crystal, symmetry, case, theory, result
Hf1 Mg1 O6 Pb1 Zr1, I-4, -, MACE-MPA-0+D3(BJ) (machine-learned potential), atomic volume 13.0 Å³ per atom
CdHgZn3S5, R3m, -1.5% biaxial strain in the (11-20) plane, LDA, reciprocal of the direction-averaged inverse hole effective mass 0.355 m_0; energy relative to the unstrained structure 3.500 meV atom⁻¹; mean in-plane stress σ_∥ (positive = tensile) -1.773 GPa
Cd1 Ge1 Hf1 O6 Zn1, R3, +0.75% biaxial strain in the (0001) plane, PBE, cell parameter a 5.384 Å; c-axis length 13.73 Å; mass density 7.585 g/cm^3; mean nearest-neighbour distance 1.992 Å; shortest O–neighbor distance in the first coordination shell 1.932 Å; longest O–X distance (X = first-shell neighbor) 2.188 Å
L12 Ni3Fe, -, +1.6% biaxial strain in the (110) plane, PBEsol, calculated bandgap energy 0.00 eV